DFT results

According to r2SCAN meta-GGA, N on O's site next to Si on La's site in hexagonal La2O3 (space group P-3m1) (charge +2, at a 4-fold site of O, C1 symmetry, atom: the defect's N, with 1 O, 1 Si and 3 La as neighbours) has an on-site force constant along the stiffest axis (all other atoms fixed) of 27.6 eV/Å², a self-force constant along the middle principal axis with the rest of the lattice frozen of 14.5 eV/Å² and an on-site force constant along the softest direction (all other atoms fixed) of 3.79 eV/Å². According to r2SCAN meta-GGA, the O–O complex (O(C)–O(C)) in diamond (carbon) (charge -1, Cs but nearly C2h symmetry, atom: the defect's O with the longer distance to its nearest C, with 2 C as neighbours) has an on-site force constant along the stiffest axis (all other atoms fixed) of 48.7 eV/Å², a self-force constant along the middle principal axis with the rest of the lattice frozen of 35.2 eV/Å² and an on-site force constant along the softest direction (all other atoms fixed) of 10.4 eV/Å². At the r2SCAN meta-GGA level, the F–In complex (F(i)–In(Ga)) in gallium mononitride (charge -1, Cs symmetry, atom: the defect's F, with 3 Ga, 6 N and 1 In as neighbours) (remark: further local modes may be missing) shows an on-site force constant along the stiffest axis (all other atoms fixed) of 16.1 eV/Å², a self-force constant along the middle principal axis with the rest of the lattice frozen of 14.9 eV/Å² and an on-site force constant along the softest direction (all other atoms fixed) of 11.3 eV/Å². According to r2SCAN meta-GGA, the F–O complex (F(i)–O(C)) in 4H-carborundum (space group No. 186) (4H polytype, charge 0, Cs symmetry, atom: the defect's O, with 2 Si as neighbours) (remark: may depend on the cell's size and k-points) has an on-site force constant along the stiffest axis (all other atoms fixed) of 52.0 eV/Å², a self-force constant along the middle principal axis with the rest of the lattice frozen of 18.4 eV/Å² and an on-site force constant along the softest direction (all other atoms fixed) of 5.76 eV/Å². According to r2SCAN meta-GGA, the Si–N complex (Si(Zr)–N(O)) in monoclinic zirconium oxide (charge +2, at a 3-fold site of O, C1 symmetry, atom: the defect's N, with 1 O, 1 Si and 1 Zr as neighbours) has an on-site force constant along the stiffest axis (all other atoms fixed) of 33.5 eV/Å², a self-force constant along the middle principal axis with the rest of the lattice frozen of 22.1 eV/Å² and an on-site force constant along the softest direction (all other atoms fixed) of 7.95 eV/Å². According to r2SCAN meta-GGA, the H–N complex (H(i)–N(P)) in gallium monophosphide (charge 0, C3v symmetry, atom: the defect's H, with 1 N as neighbours) has an on-site force constant along the stiffest axis (all other atoms fixed) of 28.0 eV/Å², a self-force constant along the middle principal axis with the rest of the lattice frozen of 3.29 eV/Å², an on-site force constant along the softest direction (all other atoms fixed) of 3.28 eV/Å² and a harmonic ZPE(H) − ZPE(D) of 82 meV. At the r2SCAN meta-GGA level, the O–B complex (O(N)–B(Al)) in aluminium nitride (charge -1, C1 but nearly Cs symmetry, atom: the defect's O, with 3 Al as neighbours) shows an on-site force constant along the stiffest axis (all other atoms fixed) of 22.4 eV/Å², a self-force constant along the middle principal axis with the rest of the lattice frozen of 20.8 eV/Å² and an on-site force constant along the softest direction (all other atoms fixed) of 8.35 eV/Å².